- CsUO2(NO3)3 in R-3c: DFT-r2SCAN ⟨q_Bader⟩(Cs) 0.94 e, ⟨q_Bader⟩(U) 3.05 e, ⟨q_Bader⟩(N) 0.89 e, ⟨q_Bader⟩(O) -0.60 e
- LaRhN3 in Cmmm, #65: DFT-r2SCAN free-carrier plasma energy without interband screening 2.62 eV, minimum principal-axis bare plasma energy ħω_p,min 2.06 eV, lowest volume plasmon energy Ep 11.63 eV, solar absorptance αs (opaque) 56 %, daylight transmittance of a 10 nm film 31 %, spectral width of the hyperbolic regime 0.00 eV